{"compound": "SrYMnFeO6", "space_group": "R3", "method": "r2SCAN+U", "net magnetic moment μ [Bohr magnetons per atom]": 0.80}
{"compound": "LaGe", "space_group": "P21/c", "system": "nonmagnetic calculation", "method": "DFT-r2SCAN", "E_f [eV atom⁻¹]": -0.88}
{"compound": "CoGe7", "space_group": "P-43m", "method": "DFT-r2SCAN", "volumetric mass density [g/cm^3]": 5.36, "E_compound − E_competing phases [meV/atom]": 236, "E_coh [eV atom⁻¹]": 3.77, "DOS at EF [per eV per atom]": 0.15}
{"compound": "CuHfSnO5", "space_group": "Cmc21", "method": "r2SCAN+rVV10", "volumetric mass density [g/cm^3]": 8.41, "E_compound − E_competing phases [meV/atom]": 172, "E_coh [eV atom⁻¹]": 5.78}